Computed values

Task: estimate the optPBE-vdW result for Ta3V2C5 (space group I4/mmm, #139) (remark: doubtful: it includes the strain energy of another functional's geometry).
Answer: formation energy -0.58 eV per atom

Task: estimate the PET-MAD-S 1.6 (machine-learned potential) result for Ba3In2As4 (space group C2/m).
Answer: formation energy -1.06 eV per atom

Q: What does r2SCAN give for MoCoP (space group Pnma, #62)?
A: The formation energy is -0.57 eV per atom.

Task: estimate the r2SCAN result for CrRh3 (space group P-6m2, #187) (remark: doubtful: a missing or small moment may come from starting with too little spin, or none).
Answer: formation energy 0.00 eV per atom

Task: estimate the MS0 result for Ag2ZnSiO4 (space group I-4, #82) (remark: doubtful: it includes the strain energy of another functional's geometry).
Answer: formation energy -1.47 eV per atom

Q: What does PET-OMAD-S (machine-learned potential) give for Sn3Ge2 (space group Imm2, #44)?
A: The formation energy is 0.04 eV per atom.

Task: estimate the HSE06 result for MgLa2 (space group Cmcm) (remark: doubtful: it includes the strain energy of another functional's geometry).
Answer: formation energy -0.11 eV per atom

Task: estimate the PET-OMat-S (machine-learned potential) result for K2NaGaI4 (space group P2/m, #10).
Answer: formation energy -1.25 eV per atom

Q: What does r2SCAN give for YScSi (space group I4/mmm, #139)?
A: The formation energy is -0.75 eV per atom.

Q: What does WC give for SrMgAl4 (space group P6/mmm) (remark: doubtful: it includes the strain energy of another functional's geometry)?
A: The formation energy is -0.15 eV per atom.

Task: estimate the optB88-vdW result for ZrTi3Mn2 (space group P4/mmm, #123) (remark: doubtful: it includes the strain energy of another functional's geometry).
Answer: formation energy -0.21 eV per atom

Task: estimate the r2SCAN result for Sn6Si3Ge (space group R3m, #160).
Answer: formation energy 0.12 eV per atom

Q: What does PBEsol give for Y6AlSb2 (space group P-62m, #189)?
A: The formation energy is -0.66 eV per atom.

Q: What does r2SCAN+D3(BJ) give for Zr4Se2TeS5 (space group Cm, #8)?
A: The formation energy is -1.69 eV per atom.

Task: estimate the SevenNet-0 (machine-learned potential) result for PdAu8Zn6 (space group R-3).
Answer: formation energy -0.22 eV per atom

Q: What does SevenNet-l3i5 (machine-learned potential) give for IrCu3 (space group P6_3/mmc, #194)?
A: The formation energy is 0.19 eV per atom.

Q: What does PET-OMat-S (machine-learned potential) give for Ni3Ag6In2 (space group C2/m, #12)?
A: The formation energy is 0.08 eV per atom.

Task: estimate the MACE-MPA-0 (machine-learned potential) result for MnFeCoNi (space group I-4m2, #119).
Answer: formation energy 0.00 eV per atom

Q: What does PET-OMAD-S (machine-learned potential) give for MgCd3S3Se (space group Cm, #8)?
A: The formation energy is -0.80 eV per atom.

Q: What does SG4 give for ScZr2Au6 (space group C2/m, #12) (remark: doubtful: it includes the strain energy of another functional's geometry)?
A: The formation energy is -0.64 eV per atom.

Task: estimate the PBEsol result for Zr3N4 (trizirconium tetranitride) (space group R-3m, #166).
Answer: formation energy -1.64 eV per atom

Task: estimate the r2SCAN-L result for Au2Sn3 (space group R-3c) (remark: doubtful: it includes the strain energy of another functional's geometry).
Answer: formation energy -0.02 eV per atom

Q: What does vdW-DF2 give for Hf3Sc3Mn2Ru4 (space group I4/mmm, #139) (remark: doubtful: it includes the strain energy of another functional's geometry)?
A: The formation energy is -0.48 eV per atom.

Task: estimate the PET-OMAD-S (machine-learned potential) result for Ca3GeN3 (space group R-3, #148).
Answer: formation energy -0.97 eV per atom